Computed values

With HSE06, we obtain for Ga3O4F (Pnnm) a calculated minimum direct energy gap of 4.90 eV and a calculated energy gap including spin-orbit interaction of 4.81 eV.